DFT results

Within DFT-r2SCAN, InAlSiS4 (space group I222) is found to have a density of 2.74 g/cm³ and a cohesive energy of 4.10 eV/atom.